Relaxed structures from a DFT study of interstitial F at the C core of the basal 30° Shockley partial in SiC (P63mc)

They can include metastable forms and reference structures, such as a clean host or a free molecule. Learned potentials proposed many of the starting structures, and made any amorphous part.

The defect in the dipole's cell (C448FSi448, charge +1), relaxed in r2SCAN:
897
Lattice="19.1785 -20.1684 -0.681 18.2296 20.1684 0.7312 0 0 12.3107" pbc="T T T"
C 15.345 -0.336 0.028
C 19.055 -2.835 0.144
Si 20.822 -2.2 0.122
C 17.267 -17.957 0.197
Si 20.827 -17.33 0.203
C 20.899 -5.354 0.236
Si 19.11 -4.731 0.221
C 24.433 -2.8 0.179
Si 15.488 -2.226 0.169
Si 26.21 -2.137 0.194
C 15.551 -15.434 0.288
C 20.885 -15.441 0.254
Si 19.11 -14.808 0.263
C 19.14 -12.913 0.292
C 24.5 -12.924 0.317
Si 15.585 -12.29 0.326
Si 20.924 -12.289 0.293
C 15.594 -10.406 0.325
C 20.933 -10.398 0.303
Si 17.371 -9.774 0.302
Si 22.714 -9.762 0.324
C 17.364 -7.88 0.281
C 22.707 -7.861 0.316
Si 15.586 -7.265 0.296
Si 20.921 -7.245 0.281
C 15.564 -5.377 0.264
Si 13.785 -4.764 0.305
Si 24.475 -4.696 0.274
C 13.737 -2.861 0.255
C 13.805 -12.904 0.366
C 10.257 -10.391 0.432
C 26.288 -10.403 0.385
Si 12.038 -9.78 0.378
C 12.034 -7.896 0.358
Si 10.252 -7.299 0.43
Si 26.285 -7.21 0.391
C 10.247 -5.425 0.445
C 26.281 -5.299 0.357
Si 10.256 -2.408 0.438
Si 28.071 -9.766 0.452
C 28.067 -7.855 0.477
Si 8.471 -4.803 0.523
Si 29.895 -4.698 0.544
C 31.673 -5.35 0.599
C 8.476 -2.918 0.58
C 29.94 -2.801 0.604
C 3.211 -2.846 0.683
Si 4.983 -2.224 0.678
Si 31.752 -2.191 0.693
Si 8.589 0.268 0.707
C 5.054 -0.327 0.78
C 31.879 -0.297 0.84
Si 3.305 0.315 0.796
Si 35.416 0.321 0.844
Si 30.141 0.344 0.912
C 3.419 2.204 0.884
C 8.832 2.123 1.01
C 30.201 2.243 1.027
Si 7.032 2.799 0.955
Si 33.737 2.845 0.965
C 7.085 4.69 1.004
Si 5.297 5.344 0.971
Si 7.11 7.863 1.044
Si 28.48 2.972 1.142
Si 10.696 5.301 1.126
Si 32.016 5.374 1.071
C 10.69 7.212 1.125
C 12.493 4.677 1.247
C 28.49 4.828 1.164
Si 26.71 5.42 1.241
C 26.708 7.298 1.234
Si 12.473 7.857 1.204
Si 28.488 7.903 1.175
C 12.464 9.755 1.215
Si 24.926 10.396 1.235
C 24.928 12.279 1.236
Si 12.472 12.924 1.25
C 24.999 2.253 1.312
Si 12.518 2.78 1.342
C 17.866 4.725 1.347
C 23.183 4.753 1.319
Si 16.08 5.35 1.316
Si 21.406 5.373 1.337
C 16.053 7.245 1.278
C 21.384 7.265 1.308
Si 17.829 7.877 1.3
Si 23.154 7.896 1.285
C 17.818 9.765 1.293
C 23.149 9.776 1.271
Si 14.249 10.392 1.261
Si 19.597 10.399 1.296
C 14.253 12.291 1.284
C 19.603 12.292 1.307
Si 17.827 12.915 1.314
Si 23.156 12.905 1.282
C 17.852 14.805 1.347
C 23.171 14.789 1.318
Si 16.079 15.439 1.344
Si 25.075 0.353 1.432
C 14.333 2.185 1.403
C 19.705 2.215 1.416
Si 17.919 2.836 1.411
Si 23.226 2.865 1.366
Si 21.404 15.429 1.351
C 16.13 17.334 1.406
Si 17.918 17.964 1.427
C 18.045 -0.324 1.541
C 23.344 -0.298 1.517
Si 19.803 0.32 1.514
C 17.998 19.859 1.506
C 12.639 -0.366 1.633
Si 14.439 0.295 1.561
C 19.927 -17.958 1.728
Si 18.162 -17.328 1.744
C 16.393 -2.847 1.71
C 21.733 -2.823 1.684
Si 18.151 -2.213 1.666
Si 23.504 -2.182 1.682
C 18.214 -15.439 1.797
Si 16.444 -14.806 1.827
Si 21.788 -14.812 1.803
C 21.818 -12.915 1.831
Si 18.251 -12.29 1.836
C 18.261 -10.402 1.84
Si 20.04 -9.768 1.838
C 14.698 -7.885 1.845
C 20.032 -7.872 1.822
Si 18.251 -7.255 1.813
C 18.228 -5.366 1.772
C 23.583 -5.335 1.815
Si 16.446 -4.743 1.783
Si 21.785 -4.719 1.769
C 27.207 -2.721 1.814
Si 12.835 -2.251 1.799
C 16.471 -12.913 1.856
Si 12.924 -12.277 1.916
Si 23.604 -12.291 1.854
C 12.929 -10.399 1.909
C 23.61 -10.396 1.87
Si 14.705 -9.776 1.867
Si 25.394 -9.758 1.914
C 25.389 -7.848 1.919
Si 12.919 -7.277 1.884
Si 23.599 -7.23 1.859
C 12.902 -5.389 1.866
Si 27.192 -4.654 1.902
Si 9.364 -9.78 1.982
C 9.361 -7.903 1.974
Si 7.587 -7.283 2.038
Si 28.966 -7.222 2.034
Si 11.123 -4.79 1.972
C 11.085 -2.871 2.009
C 7.594 -5.406 2.069
C 28.976 -5.317 2.051
Si 5.832 -4.755 2.125
Si 29.052 -2.159 2.144
Si 32.58 -4.722 2.163
C 5.866 -2.858 2.189
C 32.631 -2.825 2.231
Si 7.648 -2.265 2.163
Si 2.34 -2.209 2.233
Si 34.429 -2.201 2.272
C 7.783 -0.369 2.265
C 2.411 -0.313 2.313
Si 0.658 0.32 2.328
Si 5.994 0.292 2.316
Si 27.635 0.55 2.347
C 34.518 -0.306 2.372
Si 32.76 0.33 2.406
Si 4.333 2.825 2.442
C 29.273 -0.293 2.456
C 6.114 2.178 2.461
C 32.844 2.219 2.499
C 4.39 4.716 2.494
Si 9.775 2.735 2.633
Si 31.091 2.861 2.568
C 9.79 4.648 2.63
C 31.124 4.75 2.616
Si 7.997 5.314 2.566
C 8.007 7.223 2.588
C 27.62 2.369 2.705
Si 29.37 5.418 2.696
C 29.376 7.296 2.706
Si 9.792 7.853 2.654
C 9.787 9.756 2.68
Si 11.569 10.395 2.745
Si 25.852 2.918 2.823
C 25.827 4.792 2.797
Si 13.397 5.33 2.788
Si 24.055 5.397 2.843
C 13.375 7.23 2.755
C 18.722 7.255 2.845
C 24.043 7.282 2.822
Si 15.156 7.868 2.805
Si 20.495 7.885 2.844
Si 25.817 7.902 2.78
C 15.144 9.759 2.805
C 20.486 9.771 2.832
C 25.815 9.777 2.765
Si 16.926 10.395 2.83
Si 22.262 10.401 2.815
C 11.569 12.301 2.773
C 16.932 12.291 2.847
C 22.267 12.29 2.822
Si 15.152 12.916 2.834
Si 20.494 12.914 2.848
C 11.604 2.132 2.881
C 22.358 2.23 2.923
Si 15.244 2.825 2.929
Si 20.581 2.848 2.941
C 15.192 4.713 2.854
C 20.529 4.736 2.886
Si 18.749 5.362 2.88
C 15.178 14.808 2.867
C 20.515 14.801 2.883
Si 18.746 15.435 2.897
C 26.054 -0.247 2.986
Si 22.449 0.335 3.034
C 17.04 2.205 2.958
C 18.791 17.33 2.957
C 15.403 -0.338 3.085
C 20.701 -0.312 3.072
Si 17.153 0.311 3.058
C 19.053 -2.836 3.22
Si 15.5 -2.227 3.237
Si 20.819 -2.2 3.199
C 17.267 -17.956 3.274
Si 20.83 -17.331 3.28
C 20.886 -15.441 3.332
Si 19.111 -14.809 3.341
C 15.568 -5.38 3.339
C 20.898 -5.354 3.315
Si 19.109 -4.731 3.298
C 13.752 -2.873 3.319
C 24.449 -2.787 3.255
Si 26.237 -2.117 3.277
Si 11.781 0.25 3.255
C 15.552 -15.434 3.365
C 13.806 -12.904 3.444
C 19.14 -12.913 3.37
C 24.499 -12.923 3.395
Si 15.585 -12.29 3.403
Si 20.924 -12.289 3.371
C 15.594 -10.405 3.401
C 20.933 -10.398 3.38
Si 17.371 -9.774 3.379
Si 22.714 -9.763 3.402
C 12.035 -7.895 3.436
C 17.365 -7.881 3.358
C 22.707 -7.863 3.394
Si 15.587 -7.266 3.373
Si 20.92 -7.245 3.359
C 26.283 -5.299 3.433
Si 13.791 -4.766 3.381
Si 24.481 -4.69 3.351
C 10.257 -10.39 3.512
C 26.288 -10.403 3.463
Si 12.038 -9.778 3.455
Si 28.071 -9.766 3.529
Si 10.253 -7.296 3.499
Si 26.286 -7.21 3.468
C 10.248 -5.424 3.515
C 28.067 -7.855 3.554
Si 8.476 -4.797 3.608
Si 29.893 -4.699 3.627
Si 10.229 -2.327 3.633
C 31.672 -5.35 3.677
C 8.474 -2.921 3.679
C 29.935 -2.803 3.694
Si 4.991 -2.222 3.747
C 3.216 -2.844 3.755
Si 31.747 -2.187 3.777
C 5.07 -0.326 3.826
C 31.859 -0.293 3.936
Si 3.317 0.314 3.856
Si 8.585 0.263 3.883
Si 35.418 0.322 3.923
Si 30.101 0.352 4.007
C 3.422 2.203 3.961
Si 7.031 2.807 4.037
Si 33.737 2.846 4.042
Si 5.296 5.346 4.049
C 8.811 2.139 4.099
C 30.204 2.24 4.111
C 7.081 4.696 4.082
Si 32.017 5.374 4.149
Si 7.11 7.863 4.121
C 10.217 -0.51 4.161
Si 28.474 2.928 4.229
C 28.486 4.803 4.246
Si 10.702 5.302 4.198
C 10.691 7.214 4.201
C 12.506 4.691 4.318
Si 26.712 5.415 4.319
C 26.709 7.295 4.312
Si 12.474 7.857 4.279
Si 28.487 7.905 4.254
C 12.465 9.755 4.292
C 23.15 9.777 4.348
Si 14.249 10.392 4.339
Si 24.926 10.398 4.313
C 24.929 12.281 4.314
Si 12.472 12.924 4.327
C 24.998 2.262 4.387
Si 12.547 2.802 4.404
Si 23.226 2.866 4.441
C 17.868 4.726 4.424
C 23.182 4.754 4.396
Si 16.082 5.353 4.391
Si 21.406 5.373 4.414
C 16.053 7.247 4.354
C 21.384 7.265 4.385
Si 17.83 7.877 4.378
Si 23.154 7.896 4.363
C 17.819 9.766 4.371
Si 19.597 10.399 4.373
C 14.253 12.291 4.362
C 19.603 12.292 4.385
Si 17.827 12.915 4.392
Si 23.157 12.907 4.358
C 17.852 14.805 4.426
C 23.173 14.792 4.392
Si 16.08 15.438 4.422
Si 21.407 15.43 4.427
Si 25.113 0.37 4.493
C 14.366 2.193 4.472
C 19.71 2.216 4.494
Si 17.926 2.838 4.486
C 16.131 17.333 4.484
Si 17.918 17.964 4.505
C 18.059 -0.322 4.619
C 23.362 -0.288 4.578
Si 14.554 0.299 4.616
Si 19.809 0.321 4.593
C 17.999 19.859 4.586
Si 18.154 -2.211 4.744
C 12.862 -0.371 4.682
C 19.93 -17.96 4.806
Si 18.163 -17.329 4.822
Si 21.787 -4.716 4.845
C 16.394 -2.848 4.788
C 21.735 -2.82 4.759
Si 23.507 -2.174 4.754
C 18.214 -15.44 4.875
Si 16.444 -14.806 4.905
Si 21.787 -14.81 4.881
C 16.47 -12.912 4.934
C 21.817 -12.913 4.909
Si 18.251 -12.29 4.914
Si 23.605 -12.292 4.932
C 18.26 -10.402 4.917
C 23.611 -10.396 4.948
Si 14.709 -9.78 4.945
Si 20.04 -9.769 4.916
C 14.708 -7.895 4.922
C 20.032 -7.873 4.9
Si 18.25 -7.255 4.89
Si 23.599 -7.23 4.935
C 12.932 -5.421 4.943
C 18.228 -5.366 4.85
C 23.584 -5.335 4.89
Si 16.445 -4.743 4.86
C 27.198 -2.731 4.895
Si 12.883 -2.266 4.865
Si 12.924 -12.276 4.993
C 12.929 -10.397 4.987
Si 25.394 -9.758 4.992
C 25.389 -7.847 4.997
Si 12.933 -7.29 4.961
Si 11.159 -4.839 5.036
Si 27.189 -4.657 4.981
Si 9.366 -9.773 5.061
C 9.365 -7.89 5.054
Si 7.588 -7.279 5.116
Si 28.965 -7.224 5.112
C 7.592 -5.403 5.149
C 28.973 -5.321 5.13
C 11.175 -3.008 5.052
Si 5.828 -4.757 5.202
Si 32.582 -4.723 5.239
Si 7.602 -2.249 5.234
Si 29.022 -2.147 5.223
C 5.845 -2.868 5.268
C 32.636 -2.828 5.307
Si 2.349 -2.209 5.31
Si 34.431 -2.201 5.349
C 7.616 -0.356 5.34
C 2.431 -0.313 5.388
C 34.525 -0.306 5.447
Si 0.668 0.318 5.405
Si 5.926 0.305 5.396
C 29.161 -0.262 5.517
Si 32.771 0.331 5.475
C 6.099 2.189 5.54
Si 4.329 2.834 5.521
C 32.847 2.221 5.576
Si 31.095 2.863 5.642
C 4.387 4.721 5.572
Si 8.003 5.313 5.641
Si 9.804 2.744 5.69
C 9.8 4.654 5.705
C 31.126 4.752 5.693
C 8.009 7.223 5.665
Si 9.793 7.853 5.731
C 27.591 2.373 5.778
Si 29.371 5.42 5.765
C 13.377 7.236 5.832
C 29.377 7.297 5.781
C 9.788 9.756 5.757
C 25.816 9.78 5.843
Si 11.57 10.395 5.822
C 10.264 -0.502 5.893
C 11.655 2.162 5.936
Si 25.837 2.929 5.898
C 15.197 4.72 5.932
C 25.822 4.798 5.877
Si 13.403 5.34 5.864
Si 24.051 5.4 5.92
C 18.722 7.256 5.924
C 24.042 7.285 5.899
Si 15.157 7.87 5.883
Si 20.495 7.885 5.922
Si 25.818 7.903 5.857
C 15.145 9.761 5.883
C 20.486 9.771 5.91
Si 16.927 10.395 5.908
Si 22.262 10.402 5.893
C 11.57 12.3 5.851
C 16.932 12.291 5.925
C 22.268 12.292 5.9
Si 15.153 12.916 5.911
Si 20.494 12.915 5.926
C 15.178 14.807 5.944
C 25.947 -0.284 6.043
C 17.052 2.209 6.036
C 22.362 2.23 6.001
Si 15.258 2.834 6.001
Si 20.583 2.848 6.02
C 20.529 4.736 5.964
Si 18.749 5.362 5.958
C 20.517 14.802 5.96
Si 18.748 15.436 5.975
C 18.796 17.331 6.034
Si 11.91 0.275 6.129
Si 17.183 0.314 6.146
Si 22.46 0.336 6.105
Si 27.589 0.554 6.14
C 15.452 -0.333 6.172
C 20.71 -0.311 6.152
C 19.056 -2.834 6.299
C 24.432 -2.8 6.334
Si 15.513 -2.223 6.322
Si 20.822 -2.199 6.277
Si 26.209 -2.136 6.349
C 17.267 -17.957 6.352
Si 20.83 -17.331 6.359
C 15.551 -15.434 6.443
C 20.886 -15.442 6.409
Si 19.111 -14.809 6.419
C 19.141 -12.914 6.448
Si 20.925 -12.289 6.449
C 17.365 -7.88 6.437
Si 20.921 -7.245 6.436
C 15.57 -5.378 6.419
C 20.9 -5.353 6.391
Si 19.111 -4.73 6.376
Si 24.475 -4.696 6.43
C 13.759 -2.867 6.411
C 13.806 -12.904 6.522
C 24.502 -12.926 6.472
Si 15.585 -12.289 6.482
C 15.594 -10.404 6.481
C 20.933 -10.398 6.458
C 26.289 -10.403 6.541
Si 12.037 -9.776 6.534
Si 17.371 -9.774 6.457
Si 22.715 -9.762 6.479
C 12.034 -7.891 6.514
C 22.708 -7.861 6.471
Si 15.587 -7.264 6.451
Si 26.285 -7.21 6.547
C 26.281 -5.299 6.512
Si 13.793 -4.761 6.459
Si 10.261 -2.3 6.522
C 10.258 -10.39 6.589
Si 28.071 -9.766 6.607
C 28.067 -7.855 6.633
Si 10.255 -7.284 6.585
C 10.255 -5.404 6.598
Si 8.483 -4.779 6.674
Si 29.895 -4.698 6.7
C 8.496 -2.895 6.727
C 31.673 -5.35 6.754
C 3.219 -2.844 6.838
C 29.939 -2.801 6.76
Si 4.995 -2.222 6.828
Si 31.752 -2.191 6.848
Si 8.682 0.251 6.781
C 5.069 -0.327 6.928
Si 3.318 0.313 6.949
C 31.878 -0.297 6.996
Si 35.416 0.321 7
C 3.423 2.203 7.04
Si 30.141 0.344 7.067
Si 7.051 2.791 7.103
Si 33.737 2.845 7.12
Si 5.301 5.34 7.125
C 8.854 2.119 7.154
C 30.201 2.243 7.182
C 7.091 4.686 7.158
Si 32.016 5.374 7.227
Si 7.111 7.862 7.198
Si 28.479 2.972 7.298
C 28.49 4.828 7.32
Si 10.703 5.304 7.275
C 10.691 7.214 7.28
Si 28.488 7.903 7.331
C 12.51 4.705 7.397
Si 26.71 5.42 7.396
C 16.053 7.248 7.434
C 26.708 7.298 7.39
Si 12.475 7.857 7.358
Si 23.154 7.896 7.441
C 12.465 9.755 7.37
C 17.818 9.766 7.448
C 23.15 9.777 7.426
Si 14.25 10.392 7.417
Si 24.926 10.399 7.39
C 14.253 12.291 7.44
C 24.928 12.282 7.392
Si 12.472 12.924 7.405
Si 23.157 12.908 7.437
C 14.375 2.201 7.544
C 24.999 2.253 7.468
Si 12.563 2.826 7.463
Si 23.225 2.865 7.522
C 17.867 4.727 7.505
C 23.182 4.753 7.475
Si 16.081 5.354 7.473
Si 21.405 5.373 7.493
C 21.384 7.265 7.463
Si 17.83 7.878 7.456
Si 19.597 10.399 7.451
C 19.603 12.293 7.462
Si 17.827 12.915 7.469
C 17.851 14.805 7.503
C 23.174 14.793 7.473
Si 16.079 15.438 7.499
Si 21.408 15.43 7.506
Si 25.074 0.353 7.588
C 19.71 2.216 7.574
Si 17.926 2.84 7.568
C 16.13 17.334 7.562
Si 17.918 17.964 7.582
C 12.842 -0.342 7.696
C 18.064 -0.32 7.71
C 23.343 -0.297 7.674
Si 14.562 0.31 7.667
Si 19.814 0.322 7.678
C 17.998 19.859 7.661
C 21.731 -2.822 7.841
Si 18.159 -2.21 7.826
Si 23.503 -2.181 7.838
C 19.928 -17.959 7.883
Si 18.162 -17.328 7.899
C 18.23 -5.365 7.928
Si 16.449 -4.742 7.939
Si 21.785 -4.718 7.924
C 16.401 -2.846 7.87
Si 12.87 -2.228 7.941
C 18.214 -15.439 7.952
Si 16.445 -14.806 7.982
Si 21.789 -14.813 7.957
C 16.471 -12.913 8.011
C 21.819 -12.916 7.986
Si 18.252 -12.29 7.991
Si 23.606 -12.292 8.008
C 18.261 -10.402 7.995
C 23.611 -10.396 8.025
Si 14.704 -9.774 8.022
Si 20.04 -9.768 7.993
C 14.697 -7.881 8
C 20.033 -7.872 7.977
Si 12.917 -7.269 8.039
Si 18.252 -7.255 7.968
Si 23.599 -7.23 8.015
C 12.901 -5.377 8.02
C 23.583 -5.334 7.971
C 27.207 -2.721 7.969
Si 12.924 -12.276 8.071
C 12.929 -10.397 8.064
Si 9.365 -9.776 8.136
Si 25.394 -9.759 8.069
C 9.363 -7.896 8.127
C 25.389 -7.848 8.075
Si 11.127 -4.751 8.117
Si 27.192 -4.654 8.058
Si 7.589 -7.277 8.19
Si 28.966 -7.223 8.19
C 7.6 -5.395 8.22
C 28.976 -5.318 8.207
C 11.088 -2.797 8.151
Si 5.836 -4.75 8.279
Si 32.58 -4.722 8.318
C 5.879 -2.854 8.345
Si 7.663 -2.248 8.305
Si 29.051 -2.159 8.3
C 32.631 -2.825 8.386
Si 2.342 -2.209 8.386
Si 34.429 -2.201 8.427
C 7.813 -0.359 8.403
C 2.413 -0.313 8.463
C 34.518 -0.306 8.527
Si 0.66 0.32 8.481
Si 6.01 0.288 8.458
Si 27.635 0.55 8.502
C 29.273 -0.293 8.611
F 10.479 -0.079 8.597
Si 32.76 0.329 8.561
C 6.125 2.176 8.613
Si 4.338 2.823 8.595
C 4.394 4.714 8.649
C 32.843 2.22 8.654
Si 31.091 2.861 8.723
Si 8.002 5.312 8.718
C 8.009 7.221 8.743
Si 9.797 2.734 8.761
C 9.798 4.645 8.784
C 31.124 4.75 8.771
Si 9.793 7.853 8.809
C 9.788 9.756 8.835
C 27.62 2.369 8.86
Si 13.4 5.338 8.95
Si 29.37 5.418 8.851
C 13.376 7.235 8.914
C 29.377 7.296 8.862
Si 25.818 7.903 8.935
C 25.816 9.778 8.92
Si 11.57 10.395 8.901
C 11.57 12.301 8.928
C 11.67 2.2 9.014
Si 25.852 2.918 8.978
C 15.192 4.716 9.015
C 20.528 4.737 9.043
C 25.827 4.792 8.953
Si 18.748 5.362 9.038
Si 24.055 5.397 8.998
C 18.721 7.256 9.002
C 24.043 7.283 8.977
Si 15.156 7.869 8.963
Si 20.494 7.885 9
C 15.144 9.76 8.962
C 20.486 9.771 8.988
Si 16.926 10.395 8.985
Si 22.262 10.402 8.97
C 16.932 12.292 9.002
C 22.267 12.291 8.976
Si 15.152 12.916 8.989
Si 20.494 12.914 9.003
C 15.177 14.808 9.022
C 20.515 14.802 9.037
C 26.054 -0.247 9.142
Si 11.984 0.371 9.119
C 17.042 2.207 9.117
C 22.357 2.23 9.081
Si 15.249 2.83 9.085
Si 20.58 2.849 9.1
Si 18.746 15.436 9.052
C 18.793 17.33 9.111
C 20.701 -0.311 9.237
Si 17.16 0.312 9.229
Si 22.449 0.336 9.195
C 15.409 -0.333 9.254
C 17.267 -17.956 9.429
Si 20.829 -17.331 9.434
C 19.054 -2.834 9.382
C 24.449 -2.787 9.411
Si 15.506 -2.225 9.397
Si 20.819 -2.199 9.359
Si 26.237 -2.117 9.433
C 15.552 -15.434 9.52
C 20.886 -15.441 9.486
Si 19.111 -14.809 9.496
C 19.141 -12.913 9.525
C 24.5 -12.924 9.55
Si 20.925 -12.289 9.526
C 20.933 -10.398 9.535
Si 17.371 -9.774 9.534
C 17.365 -7.881 9.512
C 22.707 -7.863 9.549
Si 15.588 -7.266 9.528
Si 20.92 -7.245 9.514
C 15.57 -5.378 9.495
C 20.898 -5.354 9.471
Si 13.794 -4.766 9.534
Si 19.109 -4.73 9.455
Si 24.481 -4.689 9.507
C 13.755 -2.87 9.476
C 13.806 -12.904 9.599
Si 15.585 -12.29 9.557
C 15.594 -10.405 9.555
C 26.289 -10.403 9.618
Si 12.038 -9.777 9.609
Si 22.714 -9.763 9.557
C 12.035 -7.893 9.59
Si 10.255 -7.291 9.649
Si 26.286 -7.21 9.623
C 26.283 -5.299 9.588
C 10.257 -10.389 9.665
Si 28.071 -9.766 9.684
C 28.067 -7.855 9.71
C 10.252 -5.412 9.663
C 31.672 -5.35 9.832
Si 8.476 -4.8 9.764
Si 29.893 -4.699 9.782
C 8.464 -2.911 9.846
C 29.935 -2.803 9.85
Si 10.238 -2.362 9.835
C 3.216 -2.844 9.908
Si 4.99 -2.222 9.897
Si 31.747 -2.187 9.932
C 5.068 -0.326 9.971
Si 3.313 0.314 10.005
C 31.859 -0.293 10.092
Si 8.518 0.299 10.057
Si 35.418 0.321 10.077
C 3.423 2.203 10.113
Si 30.101 0.352 10.162
C 8.835 2.14 10.248
Si 7.029 2.809 10.186
Si 33.737 2.846 10.197
C 7.085 4.694 10.237
Si 5.297 5.345 10.203
C 30.204 2.241 10.266
Si 32.017 5.374 10.304
Si 7.111 7.863 10.276
Si 28.474 2.928 10.384
C 28.486 4.803 10.401
Si 10.699 5.303 10.356
C 10.69 7.213 10.358
Si 12.473 7.857 10.438
Si 28.487 7.905 10.409
C 12.465 9.754 10.449
C 24.999 2.262 10.543
C 12.502 4.699 10.486
Si 26.712 5.415 10.474
C 16.052 7.246 10.513
C 21.384 7.266 10.541
C 26.71 7.295 10.467
Si 17.829 7.877 10.535
Si 23.154 7.897 10.518
C 17.818 9.765 10.526
C 23.15 9.777 10.503
Si 14.249 10.392 10.495
Si 19.597 10.399 10.529
Si 24.926 10.399 10.466
C 14.253 12.291 10.517
C 19.603 12.292 10.54
C 24.929 12.283 10.466
Si 12.472 12.924 10.483
Si 17.827 12.915 10.547
Si 23.156 12.907 10.511
C 23.172 14.792 10.544
Si 25.114 0.37 10.649
C 14.346 2.187 10.628
Si 12.544 2.818 10.57
Si 17.918 2.837 10.649
Si 23.226 2.866 10.597
C 17.865 4.725 10.584
C 23.183 4.755 10.552
Si 16.078 5.351 10.553
Si 21.406 5.374 10.57
C 17.852 14.805 10.581
Si 16.08 15.438 10.577
Si 21.406 15.43 10.58
C 16.131 17.333 10.639
C 23.364 -0.289 10.735
C 19.704 2.215 10.653
Si 17.918 17.964 10.66
C 17.999 19.859 10.739
C 9.871 -0.707 10.808
C 12.693 -0.376 10.758
C 18.041 -0.322 10.792
Si 14.481 0.293 10.752
Si 19.8 0.32 10.758
C 21.736 -2.82 10.916
Si 18.15 -2.211 10.906
Si 23.508 -2.174 10.91
C 19.93 -17.959 10.96
Si 18.163 -17.329 10.977
C 18.214 -15.439 11.03
Si 21.785 -14.809 11.035
Si 18.249 -7.255 11.046
C 18.226 -5.365 11.006
C 23.584 -5.335 11.045
Si 16.443 -4.741 11.018
Si 21.787 -4.717 11.001
C 16.388 -2.844 10.951
C 27.198 -2.731 11.05
Si 12.859 -2.285 11.007
Si 16.444 -14.806 11.06
C 16.47 -12.912 11.089
C 21.817 -12.913 11.064
Si 12.924 -12.276 11.148
Si 18.251 -12.29 11.069
Si 23.605 -12.292 11.087
C 12.93 -10.397 11.141
C 18.26 -10.402 11.073
C 23.61 -10.396 11.103
Si 14.71 -9.781 11.1
Si 20.039 -9.768 11.071
Si 25.394 -9.758 11.147
C 14.709 -7.897 11.077
C 20.031 -7.872 11.055
Si 12.935 -7.297 11.116
Si 23.599 -7.23 11.09
C 12.934 -5.428 11.097
Si 27.189 -4.657 11.136
Si 9.366 -9.774 11.214
C 9.365 -7.891 11.204
C 25.389 -7.847 11.152
Si 11.161 -4.867 11.198
C 11.173 -3.041 11.241
Si 7.586 -7.284 11.269
Si 28.965 -7.224 11.268
C 7.587 -5.407 11.301
C 28.973 -5.321 11.285
Si 5.82 -4.763 11.358
Si 32.582 -4.723 11.395
C 5.829 -2.874 11.426
Si 7.576 -2.265 11.406
Si 29.023 -2.147 11.378
C 32.636 -2.828 11.462
Si 2.347 -2.209 11.464
Si 34.431 -2.201 11.504
C 7.57 -0.354 11.533
C 2.429 -0.313 11.541
C 34.525 -0.306 11.602
Si 0.666 0.318 11.559
Si 5.882 0.311 11.551
Si 32.771 0.331 11.63
C 29.162 -0.262 11.672
C 6.096 2.192 11.692
C 32.847 2.221 11.731
Si 4.322 2.837 11.674
C 4.386 4.723 11.727
Si 31.095 2.863 11.797
C 31.126 4.752 11.848
Si 7.999 5.315 11.799
C 8.008 7.223 11.821
C 27.591 2.373 11.933
Si 9.787 2.748 11.858
C 9.793 4.652 11.864
Si 29.371 5.42 11.92
C 29.377 7.297 11.936
Si 9.792 7.853 11.888
C 9.787 9.756 11.913
C 25.822 4.799 12.032
Si 13.395 5.333 12.032
C 13.375 7.232 11.993
Si 15.155 7.868 12.041
Si 25.818 7.903 12.012
C 15.144 9.76 12.039
C 25.816 9.78 11.997
Si 11.569 10.395 11.979
Si 22.262 10.402 12.048
C 11.569 12.301 12.006
C 11.614 2.134 12.092
Si 25.838 2.929 12.053
C 15.187 4.709 12.092
C 20.529 4.736 12.12
Si 18.749 5.362 12.114
Si 24.052 5.401 12.076
C 18.722 7.255 12.079
C 24.042 7.285 12.054
Si 20.495 7.885 12.078
C 20.486 9.771 12.066
Si 16.926 10.395 12.063
C 16.932 12.291 12.08
C 22.268 12.292 12.054
Si 15.152 12.916 12.067
Si 20.494 12.914 12.08
C 15.178 14.807 12.1
C 20.516 14.802 12.115
Si 18.747 15.436 12.13
C 10.133 -0.583 12.223
C 25.949 -0.284 12.198
C 17.028 2.204 12.196
C 22.361 2.23 12.157
Si 15.234 2.82 12.169
Si 20.581 2.848 12.176
C 18.795 17.331 12.189
C 20.708 -0.312 12.307
Si 11.829 0.249 12.305
Si 17.125 0.31 12.305
Si 22.46 0.336 12.261
Si 27.59 0.554 12.296
